## LuPt₂Al₂ (No. 129), uniaxial strain ε = -1% along [110]
PET-OMat-S (machine-learned potential) results
strain energy E_s: 0.829 meV atom⁻¹
axial stress under uniaxial loading (tensile positive): -1.465 GPa

## HfZrSeO₅ (No. 6), uniaxial [010] strain of -1.5%, laterally clamped
r2SCAN+D3(BJ) results
strain energy E_s: 3.283 meV atom⁻¹
axial stress under uniaxial loading (tensile positive): -4.970 GPa

## VFe2C (Pna21), -1.5% uniaxial strain along [100]
SevenNet-0 (machine-learned potential) results
strain energy E_s: 1.240 meV atom⁻¹
axial stress under uniaxial loading (tensile positive): -2.608 GPa

## SbS (No. 164), +1% biaxial strain parallel to (0001), zero out-of-plane strain
LDA results
strain energy E_s: 1.967 meV atom⁻¹
mean in-plane stress σ_∥ (positive = tensile): 1.334 GPa

## La₆Sn₃O₂ (No. 139), +2.4% biaxial strain parallel to (001), zero out-of-plane strain
MACE-MPA-0 (machine-learned potential) results
strain energy E_s: 11.94 meV atom⁻¹
mean in-plane stress σ_∥ (positive = tensile): 2.594 GPa

## Li₂PbSnS₂Se₂ (No. 3), biaxial ε_∥ = +1.5%, (001) plane
r²SCAN results
strain energy E_s: 1.577 meV atom⁻¹
mean in-plane stress σ_∥ (positive = tensile): 0.757 GPa

## CV₂ (No. 164), uniaxial strain ε = -1.2% along [0001]
GFN1-xTB (tight binding) results
strain energy E_s: 0.129 meV atom⁻¹
axial stress under uniaxial loading (tensile positive): -2.181 GPa

## Pb₂Sn₃HgTe₆ (No. 12), uniaxial strain ε = -2.4% along [010]
PBEsol results
remark: doubtful
strain energy E_s: 2.934 meV atom⁻¹

## Hg₅ZnS₂Te₄ (No. 156), uniaxial strain ε = +1% along [11̄00]
PBEsol results
strain energy E_s: 0.310 meV atom⁻¹
axial stress under uniaxial loading (tensile positive): 0.377 GPa

## LuGa₂Al₂ (No. 139), biaxial ε_∥ = -1%, (001) plane
r2SCAN-L results
strain energy E_s: 1.495 meV atom⁻¹
mean in-plane stress σ_∥ (positive = tensile): -1.530 GPa

## Au₃Cu₂ (No. 164), uniaxial strain ε = +2.4% along [112̄0]
PBEsol results
remark: doubtful
strain energy E_s: -0.824 meV atom⁻¹

## Co₂PtNi₃ (No. 156), biaxial ε_∥ = -3.6%, (0001) plane
MACE-MPA-0 (machine-learned potential) results
strain energy E_s: 50.07 meV atom⁻¹
mean in-plane stress σ_∥ (positive = tensile): -20.20 GPa